1. HfTa2N (space group P4/nmm): SOGGA (remark: doubtful: it includes the strain energy of another functional's geometry) formation energy -0.93 eV per atom
2. IrO2 (space group Pa-3), N substituting for O, 1 in 16: DFT (LDA) (remark: doubtful: it includes the strain energy of another functional's geometry) substitution energy 1.85 eV
3. Ta<sub>4</sub>Ir<sub>5</sub> (space group No. 139), Pd atom occupying an Ir lattice site (PdIr) (next to 6 Ir and 6 Ta), 1/15 substitution: DFT (r2SCAN) density of states within about 0.4 eV of the Fermi level 0.648 states/eV per atom
4. Mg<sub>4</sub>IrZn (space group No. 140), Co atom occupying an Ir lattice site (CoIr), 1/8 substitution: DFT (r2SCAN) density of states within about 0.4 eV of the Fermi level 0.398 states/eV per atom
5. (100) SrScPt<sub>2</sub>Zn surface (space group No. 119), film thickness 4.2 Å: hybrid DFT (HSE06) (remark: doubtful) density of states within about 0.2 eV of the Fermi level 0.693 states/eV per atom
6. (100) ScCuSSe surface (space group No. 12), film thickness 18.6 Å: HISS theoretical smallest direct gap 2.153 eV
7. NaO<sub>2</sub>Cl (space group No. 15): SevenNet-0 (machine-learned potential) volume 16.0 Å³ per atom
8. NaRhSe<sub>2</sub> (space group No. 166): DFT-PBEsol (remark: without LO-TO splitting) highest zone-center phonon frequency 240 cm⁻¹